Calculated properties

HSE06 run on Si dangling bond (backed by three C) with added O near the interface of nitrided SiO2 on the polar faces of 4H-SiC, Si-face 4H-SiC(0001)/nitrided SiO2 interface 1, 0.7 Å on the 4H-SiC side (remark: one site in one model; the passivant also bonds to other atoms) finished: integrated spin density in charge state +1 = 0.00 μB, shortest bond distance from the O atom, to a neighbouring N, charge state +1 = 1.467 angstrom, IAO-based partial atomic charge on O at total charge +1 = -0.54 e